Simulation summary

r²SCAN predicts that RbKAuBi (No. 40) has an enthalpy of formation of -0.5 eV atom⁻¹.

PET-OMAD-S+D3(BJ) (machine-learned potential) gives Cu2Al2SSe3 (No. 5) a bulk elastic modulus of 81 GPa.

OFR2 gives LaZrCo2Si2 (No. 164) a DOS within ~0.2 eV of EF of 0.775 states/eV per atom.

PBEsol predicts that SnHgZn3S3Te2 (No. 8) (remark: without LO-TO splitting) has a highest Γ-point phonon frequency of 318 cm^-1.